compound  case  functional  remark  lowest harmonic normal-mode frequency within the band [cm-1]  max. harmonic freq. in the band [cm-1]  ν̃_harm (E ⊥ surface) [cm-1]  harmonic wavenumber for an electric field parallel to the surface [cm-1]
α-cristobalite SiO₂(101) surface with 4.9 single silanol groups per nm²  band of the bend of OH bonded to Hf and Si (mixed with the Si-O stretch of OH bonded to Si; bend of OH bonded to Si; the higher in wavenumber of 2 such; 2 modes per cell) at the reacting site before the step Hf-O-H* + GaMe3 → Hf-O-GaMe2* + CH4 (earlier: HfCl4 binds at O-H and loses Cl as HCl, then H2O replaces the grafted group's Cl with OH, releasing HCl (three times)), 1.6 nm² supercell  r2SCAN+rVV10  such values missed their lab check in r2SCAN+rVV10  996  1015  996  1005